First-principles data

| Formula | Space group | Method | Ga 4s orbital occupancy per atom | Ga 4s-band center vs. E_F (occupied states) [eV] | Ga 4p orbital occupancy per atom | Ga 4p-band center vs. E_F (occupied states) [eV] |
|---|---|---|---|---|---|---|
| LaRh₂Ga | Pmmn | r²SCAN | 1.2 | -7.08 | 2.1 | -3.06 |